Calculated properties

Crystal, Space group, Functional, Density of states within about 0.2 eV of the Fermi level [states/eV per atom], Mean Fermi velocity [10⁵ m/s]
rock-salt VC, Fm-3m, LDA, 0.535, 4.858